Computed values

MnSi3 on amorphous Al2O3
functional: r²SCAN with HSE06 band edges
remark: a learned potential made the glass; doubtful
hole barrier: 4.27 eV

film of Sb2Te(0001) (P-3m1) on Bi2O2Te(101) (I4/mmm)
functional: r²SCAN+rVV10 with HSE06 band edges
remark: this method failed a lab check: a barrier's change between two metals on one substrate
hole barrier: 0.172 eV

a-HfO2–Ca3Ba interface
functional: r²SCAN with HSE06 band edges
remark: a learned potential made the glass; doubtful
hole barrier: 4.58 eV

a-Al2O3–BaRu interface
functional: r²SCAN with HSE06 band edges
remark: a learned potential made the glass; doubtful
hole barrier: 5.05 eV

a-ZrO2–Bi3Co interface
functional: r²SCAN with HSE06 band edges
remark: a learned potential made the glass; doubtful
hole barrier: 3.49 eV

a-Al0.5Sn0.5O1.5N0.17 in contact with GaN
functional: r²SCAN with hybrid band edges
remark: a learned potential made the glass
hole barrier: 0.552 eV

a-ZrO2–CrRu interface
functional: r²SCAN with HSE06 band edges
remark: a learned potential made the glass; doubtful
hole barrier: 3.65 eV

a-SiO2–Mn3Co interface
functional: r²SCAN with HSE06 band edges
remark: a learned potential made the glass; doubtful
hole barrier: 4.93 eV

a-HfO2–Ru3La interface
functional: r²SCAN with HSE06 band edges
remark: a learned potential made the glass; doubtful
hole barrier: 4.37 eV

a-Al2O3–Zn interface
functional: r²SCAN with HSE06 band edges
remark: a learned potential made the glass; doubtful
hole barrier: 4.47 eV

a-SiO2–Co interface
functional: r²SCAN with HSE06 band edges
remark: a learned potential made the glass; doubtful
hole barrier: 5.00 eV

a-SiO2–CoSn interface
functional: r²SCAN with HSE06 band edges
remark: a learned potential made the glass; doubtful
hole barrier: 4.90 eV

a-ZrO2–Sc3Zn interface
functional: r²SCAN with HSE06 band edges
remark: a learned potential made the glass; doubtful
hole barrier: 4.33 eV

a-SiO2 in contact with 4H-SiC
functional: r²SCAN with hybrid band edges
remark: a learned potential made the glass
hole barrier: 3.52 eV
expt.: the interface of SiO2 with SiC (4H): valence band offset 2.9 eV (SiC's edge is the higher, (0001) face, internal photoemission)

a-ZrO2–Zn interface
functional: r²SCAN with HSE06 band edges
remark: a learned potential made the glass; doubtful
hole barrier: 3.90 eV

film of Ag(110) (Fm-3m) on Bi2O2Te(103) (I4/mmm)
functional: r²SCAN+rVV10 with HSE06 band edges
remark: this method failed a lab check: a barrier's change between two metals on one substrate
hole barrier: 0.606 eV